{"formula": "amorphous In-Zn oxide (In:Zn = 1:5)", "case": "O atom (of a hydroxyl; neighbours Zn at 1.94 Å (which has 4 O), Zn at 1.97 Å (4 O), Zn at 2.40 Å (4 O); H at 1.014 Å; 1.01 Å from the defect) at interstitial H (charge +1; as a hydroxyl; nearest metals Zn at 2.3 Å, Zn at 2.4 Å, Zn at 2.5 Å, Zn at 2.6 Å and Zn at 3.1 Å)", "xc": "LAK ΔSCF on r²SCAN geometries", "remark": "a learned potential made the glass; without the cell's charged background, about 0.2 eV higher per unit of positive charge", "O 1s binding energy relative to the average for oxygen in the defect-free film [eV]": 1.31}
{"formula": "fluorinated anatase TiO2(001) with 4.7 terminal F per nm², after replacement of 1.6 O per nm² by 2 F each", "case": "in-plane supercell area: 1.28 nm2", "xc": "RPBE//r²SCAN+rVV10", "remark": "a rebuilt layer, which a real surface needn't reach", "modification-induced vacuum level shift, measured against the potential deep inside the slab [eV]": 0.08}
{"formula": "amorphous oxide of In and Ga in the atomic ratio 2:1", "case": "O atom (bonded to 2 In and 1 Ga at 1.81 to 2.18 Å), quenched structure 3, no defects", "xc": "r²SCAN", "remark": "such values missed their lab check; a learned potential made the glass", "NQCC C_Q for ¹⁷O [MHz]": 5.30, "asymmetry parameter of the nuclear quadrupole interaction": 0.05}
{"formula": "HfZrO4", "sg": "Pc", "case": "Al on Zr's site next to W on Hf's site, polar orthorhombic phase, Hf and Zr in alternate (001) planes, charge 0, spin 1/2, about C1 symmetry, nucleus: Zr with 7 O at 2.03 to 2.31 Å, 3.45 Å from the atom with the most spin", "xc": "r²SCAN on HSE06 geometries", "spin density integrated over the atom's Voronoi cell [electrons]": 0.002}
{"formula": "O vacancy near the SiO2/Si0.5Ge0.5(001) interface, with Si0.5Ge0.5 strained to Si", "case": "2.0 Å into the amorphous SiO2 from interface 1, total charge 0, reaction: Si-Si + HF → Si-F + H-Si", "xc": "HSE06", "remark": "one path at one site in one model; an end point may not be fully relaxed; more than one step, with one saddle converged; not checked against measurements", "apparent activation energy relative to the separated neutral site and gas-phase HF [eV]": 1.15}
{"formula": "single In adatom on one-layer MoSe2", "xc": "r²SCAN+rVV10", "remark": "the program warned about an electronic state", "dTS(ad–Se), shortest, lowest-barrier hop [Å]": 3.02, "adatom height at the transition state of the easiest hop, relative to the clean surface's outermost atom [Å]": 2.40, "Bader charge at the saddle point for the most favorable hop [e]": 0.57, "abs(ms) of the adatom from Hirshfeld partitioning, saddle point of the lowest-barrier hop [Bohr magnetons]": 0.20}
{"formula": "S diffusing outward at the Cu(100) surface", "case": "1.7 S/nm², subsurface (2.15–4.3 Å) → surface, most stable sites", "xc": "RPBE on rescaled rev-vdW-DF2 geometries", "remark": "not checked against measurements; the saddle leads to a state with a displaced host atom", "Ea (overall, without ZPE) [eV]": 0.08}
{"formula": "IrO2", "sg": "P42/mnm", "case": "Au on O's site", "xc": "r²SCAN", "remark": "not checked against measurements", "solution energy of Au relative to bulk Au and O2 [eV]": 7.19}
{"formula": "amorphous phase of In-Ga-Zn-O with 4:1:1 cation stoichiometry", "case": "In atom (bonded to 6 O; 3.28 Å from the defect) at interstitial H (charge +1; as a hydroxyl; nearest metals In at 2.5 Å, In at 2.5 Å, In at 2.8 Å, In at 3.0 Å and In at 3.3 Å)", "xc": "LAK on r²SCAN geometries", "remark": "such values missed their lab check, which had only other elements; a learned potential made the glass", "C_Q (e²qQ/h) of ¹¹⁵In [MHz]": -239}
{"formula": "amorphous Ga-Zn oxide (Ga:Zn = 2:1)", "case": "O atom (bonded to 2 Ga and 2 Zn; 2.21 Å from the defect) at an O vacancy with two H 3.4 and 5.8 Å away (charge +2; as one H on metal and a hydroxyl; the missing O was bonded to 2 Ga and 1 Zn; the metals nearest to the vacant site are Ga at 1.7 Å, Ga at 2.0 Å, Zn at 2.2 Å, Ga at 3.3 Å and Zn at 3.4 Å)", "xc": "r²SCAN", "remark": "such values missed their lab check; a learned potential made the glass; includes a lasting rearrangement of the glass", "NQCC C_Q for ¹⁷O [MHz]": 2.62, "asymmetry parameter of the nuclear quadrupole interaction": 0.37}
{"formula": "wet-etch step in which aqueous HF2⁻ breaks the Sc-N bond of the ScN cluster model Sc(OH)2(H2O)-NHSc(OH)2(H2O)", "case": "microsolvated by 3 extra waters, 1 mol/L etchant, metal binds the entering ligand first", "xc": "r²SCAN-D4/SMD//B3LYP-D4", "remark": "this method missed its lab check; includes the metal's uptake of water; the metal may hold too few waters; forms with a further bridge, which can be much lower, were left out", "second-transition-state Gibbs free energy relative to the reactant asymptote, Sc-F forms and Sc-O breaks, 25 °C [kJ mol⁻¹]": -77.9, "free energy of the third transition state (Sc-N bond breaking with hydrogen transfer) with respect to the isolated reactants at 25 °C [kJ mol⁻¹]": -95.4}
{"formula": "wet-etch step in which aqueous F⁻ together with NH4⁺ breaks the Si-Ge bond of SiH3-GeH3 (cluster model for SiGe)", "case": "with 3 extra water molecules treated explicitly, 1 mol L⁻¹ preassembled etchant, via an associative pathway", "xc": "PBE0-D3(BJ)/SMD//B3LYP-D4", "remark": "this method missed its lab check; no saddle was found, so a constrained structure stands in for it", "relative free energy of TS2 at 25 °C (Si-Ge cleavage, separated reactants taken as zero) [kJ mol⁻¹]": 73.6, "free-energy change at 25 °C on going from the isolated reactants to the third transition state (formation of the Si-O bond) [kJ mol⁻¹]": 78.6}
{"formula": "COOH coadsorbed with acac on Rh(111) (acac preadsorbed at 1.9 nm⁻²)", "case": "1.57 nm² cell, acac: acetylacetonate", "xc": "optB88-vdW//rev-vdW-DF2", "remark": "the same calculation in rev-vdW-DF2 missed its lab check on clean surfaces", "E_f [H2O(g)/CH4(g)/H2(g) reference] [eV]": 0.68}
{"formula": "single CuInP2S6-type layer of CuLaP2Se6", "case": "relaxed from a polar start, dipole up", "xc": "r²SCAN", "remark": "not checked against measurements; another form is lower than the polar one", "lattice constant [Å]": 6.634, "vertical centre-to-centre distance between the highest and lowest atoms [Å]": 3.55, "vertical 2D polarization (up is positive) [pC/m]": 0.440, "vacuum-to-vacuum electrostatic potential step (top minus bottom) [V]": 0.050}
{"formula": "the gas-phase ligand exchange Nb(N(CH3)2)5 + Al(CH3)3 → Nb(N(CH3)2)4(CH3) + Al(N(CH3)2)(CH3)2", "xc": "transition-state theory with Eckart tunneling on ωB97M-V//ωB97X-D3(BJ)", "remark": "not checked against measurements; overstated, as the saddle lies below the reactants", "log10 k at 100 °C (high-pressure limit, k in cm³ molecule⁻¹ s⁻¹)": -14.8, "log10 k at 200 °C (high-pressure limit, k in cm³ molecule⁻¹ s⁻¹)": -15.4, "log10 k at 300 °C (high-pressure limit, k in cm³ molecule⁻¹ s⁻¹)": -15.8, "log10 k at 400 °C (high-pressure limit, k in cm³ molecule⁻¹ s⁻¹)": -16.0}
{"formula": "amorphous SiO2 surface with 4.1 OH groups per nm²", "case": "band of the rock of CH3 bonded to C (mixed with the N-C stretch of CH2 bonded to C and N; C-C stretch of CH3 bonded to C; the lower in wavenumber of 2 such; one mode per cell) at the reacting site before the step O-H* + (O)2Hf(NEtMe)2* → (O)3Hf(NEtMe)* + HNEtMe (earlier: Hf(NEtMe)4 binds at O-H and loses NEtMe as HNEtMe, then the grafted group loses NEtMe as HNEtMe to another O-H), slab model with a cell area of 1.5 nm²", "xc": "PBEsol", "remark": "not checked against measurements; one small patch, and a learned potential made the glass; rough, from few k-points", "IIR per cell (in-plane, x + y) [km/mol]": 3.6}
{"formula": "(001) surface of α-PbO2-type (Pbcn) GeO2", "case": "Δμ_H2O = -1.5 eV relative to a free H2O molecule at 0 K, lowest-energy termination found", "xc": "r²SCAN+rVV10", "remark": "this method missed its lab check", "surface energy γ [J m-2]": 1.65}
{"formula": "Co", "sg": "P63/mmc", "case": "stretched along [2-1-13], otherwise unconstrained", "xc": "PBEsol", "remark": "past the first instability in PBEsol", "minimum phonon frequency over q-points commensurate with a small supercell at a tensile strain of 8.8% (excluding acoustic modes at Γ, imaginary given as negative) [THz]": 1.36, "minimum phonon frequency over q-points commensurate with a small supercell at a tensile strain of 10% (excluding acoustic modes at Γ, imaginary given as negative) [THz]": -0.26}
{"formula": "WBr5 + PH3 → W(PH2)Br4 + HBr (gas-phase protonolysis)", "xc": "ωB97M-V//ωB97X-D3(BJ)", "Eckart tunneling coefficient of the highest-lying transition state at 100 °C": 1.2, "Eckart tunneling coefficient of the highest-lying transition state at 200 °C": 1.1, "Eckart tunneling coefficient of the highest-lying transition state at 300 °C": 1.1, "Eckart tunneling coefficient of the highest-lying transition state at 400 °C": 1}
{"formula": "amorphous oxide of In and Zn in the atomic ratio 1:3", "case": "H atom (neighbours Zn at 1.65 Å (which has 4 O), Zn at 1.68 Å (3 O); nearest O at 2.53 and 2.75 Å) at an O vacancy with one H 3.7 Å away (charge -1; as H on metal; the missing O was bonded to 4 Zn; the metals nearest to the vacant site are Zn at 1.3 Å, Zn at 1.7 Å, Zn at 1.7 Å, Zn at 2.8 Å and In at 3.3 Å)", "xc": "LAK on r²SCAN geometries", "remark": "such values missed their lab check, which had only other elements; a learned potential made the glass; it may ionize in a larger cell; metals trap two of the electrons, and in HSE06 such forms are almost never as stable as charge +1; includes a lasting rearrangement of the glass", "C_Q (e²qQ/h) of ²H [MHz]": 0.066, "asymmetry parameter of the nuclear quadrupole interaction": 0.43}
{"formula": "gas-phase reaction WCl5(NH3) → WCl5 + NH3", "xc": "a collision-limit estimate on r²SCAN-D4//PBE0-D3(BJ)", "remark": "not checked against measurements; spin-orbit coupling is treated only roughly", "upper limit of log10 k∞ (k∞ in s⁻¹) at 200 °C": 5.2, "upper limit of log10 k∞ (k∞ in s⁻¹) at 300 °C": 7.3, "upper limit of log10 k∞ (k∞ in s⁻¹) at 400 °C": 8.8}
{"formula": "tetragonal (P42/nmc) phase of ZrO2 doped with La on 6.25% of cation sites, with 1.56% of the O sites vacant for charge compensation", "case": "coherent with the (001) plane of the polar phase at 0% biaxial strain, in its own most stable orientation, one SQS supercell (Zr30La2O63)", "xc": "r²SCAN+rVV10", "average bond length of La [Å]": 2.420}
{"formula": "gas-phase dissociative ionization e⁻ + CrO2(OEt)2 → CrO(OEt)2⁺ + O + 2 e⁻", "xc": "PBE0-D3(BJ)//ωB97X-D3(BJ)", "remark": "not checked against measurements; the double hybrid and the other functionals disagree", "0 K thermochemical threshold energy [eV]": 12.35}
{"formula": "CH3CH2I on C2H5-precovered Ru(0001) (4.9 C2H5/nm²)", "case": "periodic surface cell of 1.02 square nanometres", "xc": "rev-vdW-DF2", "remark": "the layer has a lower arrangement that the search missed; the search may have missed a lower arrangement of the layer", "q_Bader(ads) [e]": 0.01, "adsorption-induced work function shift Δφ [eV]": -0.34, "upper end of the adsorbate's harmonic vibrational spectrum [1/cm]": 3078}
{"formula": "amorphous Ga2O3", "case": "Ga atom (bonded to 5 O; 2.81 Å from the defect) at an O vacancy holding one H (charge -1; as H on metal; the missing O was bonded to 3 Ga; nearest metals Ga at 1.4 Å, Ga at 1.7 Å, Ga at 2.1 Å, Ga at 3.1 Å and Ga at 3.5 Å)", "xc": "HSE06 on r²SCAN geometries", "remark": "such values missed their lab check; a learned potential made the glass; metals trap two of the electrons", "⁷¹Ga quadrupole coupling C_Q (eQV_zz/h) [MHz]": 20.8}
{"formula": "polar Pca2₁ phase of HfO2 with 6.25 cat.% Lu and compensating vacancies on 1.56% of O sites", "case": "coherent with the (111) plane of the polar phase at +2% biaxial strain, in its own most stable orientation, one SQS supercell (Hf30Lu2O63)", "xc": "HSE06 on r²SCAN+rVV10 geometries", "remark": "not checked against measurements", "highest occupied state relative to that of the polar Pca2_1 film (anion alignment) [eV]": 0.00, "anion-aligned conduction band edge, with the polar Pca21 film's conduction band edge as zero [eV]": 0.00}
{"formula": "GaN(0001) at θ(F) = 0.75 ML with respect to top-layer Ga", "case": "reaction GaBr2* + F* + HBr(g) → GaBr3* + HF(g) at a top Ga atom (originally bonded to 3 N and 3 F), in-plane supercell area: 1.40 nm2", "xc": "rev-vdW-DF2//r²SCAN+rVV10", "remark": "not checked against measurements; a state may be metastable; the polar slab has an unscreened field", "energy of reaction for ligand uptake [eV]": -0.49}
{"formula": "product complex of the gas-phase abstraction Pt(acac)2 + O → Pt(CH3C(O)CHC(CH2)O)(acac) + OH", "case": "triplet; acac: acetylacetonate", "xc": "ωB97M-V//ωB97X-D3(BJ)", "remark": "not checked against measurements", "enthalpy minus the summed enthalpies of the isolated reactants, all at 298 K [kJ mol⁻¹]": -120.4}
{"formula": "amorphous oxide of Ga and Zn in the atomic ratio 1:5", "case": "Zn atom (bonded to 4 O; 3.98 Å from the defect) at an O vacancy (charge 0; the missing O was bonded to 4 Zn; nearest metals Zn at 1.5 Å, Zn at 1.5 Å, Zn at 1.9 Å, Zn at 2.4 Å and Zn at 3.4 Å)", "xc": "r²SCAN", "remark": "such values missed their lab check; a learned potential made the glass", "⁶⁷Zn quadrupole coupling constant (C_Q) [MHz]": -17.6, "asymmetry parameter of the nuclear quadrupole interaction": 0.78}
{"formula": "electron-impact ion-pair formation from gas-phase Cr(CO)4(PF3) yielding Cr(CO)4⁺ and PF3⁻", "xc": "PBE0-D3(BJ)//ωB97X-D3(BJ)", "remark": "not checked against measurements; a ground state's spin is unsure", "0 K thermochemical threshold energy [eV]": 8.73}
{"formula": "the reaction C2H6* → 2 CH3* on Al/Ru-terminated RuAl(110)", "xc": "optB88-vdW//rev-vdW-DF2", "remark": "not checked against measurements", "ΔEr (each adsorbed species calculated separately) [eV]": 0.35}
{"formula": "Ge4 S3 Se1", "sg": "P-1", "case": "Pd incorporated on the Ge sublattice (PdGe), ordered alloy, 2i site coordinated by 2 S and 1 Se, mean distance 2.48 Å", "xc": "HSE06", "remark": "less sure for a partly filled d or f shell", "E(0/−1) - E_VBM [eV]": 0.68, "E_CBM - E(0/−1) [eV]": 0.96, "E(−1/−2) - E_VBM [eV]": 0.95, "E_CBM - E(−1/−2) [eV]": 0.69}